First-principles data

kyanite (Al2SiO5) in P-1, -0.8% uniaxial strain along [100] by PET-OMAD-S (machine-learned potential) → energy difference ΔE with respect to the unstrained lattice 0.619 meV atom⁻¹, stress along the uniaxial loading direction (positive for tension) -2.684 GPa